First-principles data

Calculations on NH$_4$MnPO$_4$·H$_2$O (space group Pnma) with r2SCAN+U+rVV10 shifted to the HSE06 gap yield a refractive index at long wavelengths of 1.60, an electronic permittivity of 2.57, a refractive index at 589 nm of 1.62, a birefringence at long wavelengths of 0.025, a birefringence at 589 nm of 0.026 and a Abbe number of 69.
With r2SCAN+rVV10 shifted to the HSE06 gap, we obtain for Rb$_2$ReI$_2$Br$_4$ (space group I4/m) a refractive index at long wavelengths of 2.05, an electronic permittivity of 4.22, a refractive index at 589 nm of 2.19, a birefringence at long wavelengths of 0.113, a birefringence at 589 nm of 0.169 and an onset of direct absorption at 1 per μm of 2.86 eV.
Calculations on LiCrP2S7 (space group C2) with r2SCAN+rVV10 shifted to the HSE06 gap yield a refractive index at long wavelengths of 2.16, an electronic permittivity of 4.68, a refractive index at 589 nm of 2.27, a birefringence at long wavelengths of 0.193, a birefringence at 589 nm of 0.245 and a Abbe number of 13.
Calculations on C$_8$H$_4$Cu$_3$IN$_8$ (space group C2/m) with r2SCAN+rVV10 shifted to the HSE06 gap yield a refractive index at long wavelengths of 2.08, an electronic permittivity of 4.32, a refractive index at 589 nm of 2.17, a birefringence at long wavelengths of 0.374, a birefringence at 589 nm of 0.430 and a Abbe number of 15.
With r2SCAN shifted to the HSE06 gap, we obtain for Li3NbO4 (space group P2/c) a refractive index at long wavelengths of 1.98, an electronic permittivity of 3.92, a refractive index at 589 nm of 2.02, a birefringence at long wavelengths of 0.058, a birefringence at 589 nm of 0.063 and a Abbe number of 34.
Calculations on Sr$_2$Mg$_2$As$_3$ (space group C2/m) with r2SCAN+rVV10 shifted to the HSE06 gap yield a refractive index at long wavelengths of 2.86, an electronic permittivity of 8.21, a refractive index at 589 nm of 3.34, a birefringence at long wavelengths of 0.210, a birefringence at 589 nm of 0.530 and an onset of direct absorption at 1 per μm of 1.51 eV.
With r2SCAN shifted to the HSE06 gap, we obtain for BaRuO$_3$ (barium ruthenate) (space group P3m1) a refractive index at long wavelengths of 2.77, an electronic permittivity of 7.69, a birefringence at long wavelengths of 1.410, a birefringence at 589 nm of 1.229, an onset of direct absorption at 1 per μm of 1.68 eV and a calculated onset above band gap of 0.21 eV.
Calculations on C$_{34}$H$_{38}$N$_4$O$_2$ (space group P$\bar{1}$) with r2SCAN+rVV10 shifted to the HSE06 gap yield a refractive index at long wavelengths of 2.18, an electronic permittivity of 4.73, a birefringence at long wavelengths of 1.269, a birefringence at 589 nm of 2.001, an onset of direct absorption at 1 per μm of 1.78 eV and a calculated onset above band gap of 0.04 eV.
With r2SCAN+rVV10 shifted to the HSE06 gap, we obtain for RbKSnSe$_3$ (space group P$\bar{1}$) a refractive index at long wavelengths of 2.15, an electronic permittivity of 4.60, a refractive index at 589 nm of 2.30, a birefringence at long wavelengths of 0.111, a birefringence at 589 nm of 0.122 and an onset of direct absorption at 1 per μm of 2.69 eV.
Calculations on SrCrSn(PO4)3 (space group R-3) with r2SCAN+U shifted to the HSE06 gap yield a refractive index at long wavelengths of 1.67, an electronic permittivity of 2.79, a refractive index at 589 nm of 1.69, a birefringence at long wavelengths of 0.023, a birefringence at 589 nm of 0.023 and a Abbe number of 59.
Calculations on Ra$_4$Cu$_2$Sc$_2$O$_9$ (space group Fmmm) with r2SCAN shifted to the HSE06 gap yield a refractive index at long wavelengths of 2.23, an electronic permittivity of 4.97, a refractive index at 589 nm of 2.54, a birefringence at long wavelengths of 0.549, a birefringence at 589 nm of 1.066 and an onset of direct absorption at 1 per μm of 2.41 eV.
With r2SCAN+U shifted to the HSE06 gap, we obtain for Tl$_2$NiCrF$_6$ (space group I4/mmm) a refractive index at long wavelengths of 1.86, an electronic permittivity of 3.44, a refractive index at 589 nm of 1.93, a birefringence at long wavelengths of 0.071, a birefringence at 589 nm of 0.140 and an onset of direct absorption at 1 per μm of 2.81 eV.